First-principles data

Formula; System; Theory; Remark; d(Ge–H) [Å]; min. Ge-Ge bond distance [Å]; max. Ge-Ge bond distance [Å]
adsorbate-free Ge(100) with buckled Ge-Ge dimers in a p(2×2) arrangement; "surface Ge atom (bonded to H and 3 Ge; 0.4 Å below the adsorbate-free surface's top heavy atom) beside the adsorbed product of the step MeOH → OMe* + H* (MeOH dissociates at a bond to H), adsorbate coverage of 0.78 per nm²"; r²SCAN+rVV10; the product may have lower forms; 1.54; 2.46; 2.49